First-principles data

We ran PET-OMAD-S (machine-learned potential) on Sc$_4$C$_2$SSe [P$\bar{6}$m2, No. 187] (remark: without LO-TO splitting) and found that its maximum zone-center phonon frequency (no LO-TO splitting) is 567 cm^-1.
We ran DFT-r2SCAN on Na$_2$GeBr$_2$Cl$_2$ [Cmmm, No. 65] (+2% uniaxial strain along [010]) and found that its unit-cell edge length a is 7.884 Å, its b lattice parameter is 12.13 Å, its lattice parameter c is 3.973 Å, its ρ$_{calc}$ is 3.053 g cm⁻³, its avg. NN distance r$_{NN}$ is 2.770 Å and its shortest Br–neighbor distance in the first coordination shell is 2.813 Å.
We ran DFT (LDA) on NbIrSi [F-43m] and found that its elastic stiffness c44 is 109.5 GPa, its Poisson's ratio (Voigt–Reuss–Hill average) is 0.324, its longitudinal sound velocity v$_l$ (polycrystalline) is 5.785 km/s, its aggregate shear-wave velocity V$_S$ is 2.954 km/s and its Debye temperature from elastic constants is 385.6 K.
We ran HISS on InY$_3$O [Pm$\bar{3}$m, No. 221] and found that its D(E) averaged from about 0.2 eV below to about 0.2 eV above E$_F$ is 0.548 states/eV per atom, its Hill-averaged shear modulus G$_H$ is 50.75 GPa, its VRH Young's modulus is 127.8 GPa, its elastic stiffness c11 is 148.3 GPa, its elastic stiffness c12 is 58.48 GPa and its elastic stiffness c44 is 55.09 GPa.
We ran HSE06+D3(BJ) on As$_4$Se$_3$Te$_3$ [Cm, No. 8] (-1% biaxial strain in the (100) plane) and found that its calculated minimum direct band gap is 0.823 eV.
When GaCo$_2$Al [Fm$\bar{3}$m, No. 225] is calculated with HISS, the lowest optical phonon frequency at Γ (imaginary shown as negative) is 256.4 cm^-1.
We ran mBEEF on InPt$_2$Y [Fm$\bar{3}$m, No. 225] (on the lattice of ScPt2In) and found that its D(E) averaged from about 0.2 eV below to about 0.2 eV above E$_F$ is 0.392 states/eV per atom and its mean Fermi velocity ⟨v$_F$⟩ is 8.761 10⁵ m/s.
We ran r2SCAN+rVV10 on AgNa$_2$Cl$_3$ [Immm, No. 71] (-2% biaxial strain in the (001) plane) and found that its atomic volume is 21 Å³ per atom.